Simulation summary

At the binary-encounter-Bethe (BEB) theory on Hartree-Fock orbitals with an ωB97M-V threshold level, gaseous HNO3 (name: nitric acid) (remark: not checked against measurements) shows an electron-impact total ionization cross section (TICS) at 15 eV of 0.175 Å².